QSGW gives rhombohedral Sc2CBr2 (R-3m) a minimum vertical gap Eg,dir in qsGW of 2.57 eV.
QSGW predicts that cubic PtZrGe (F-43m) has a minimum vertical gap Eg,dir in qsGW of 2.25 eV.
QSGW predicts that cubic Mg2TlRbF6 (Fm-3m) has a minimum vertical gap Eg,dir in qsGW of 10.43 eV.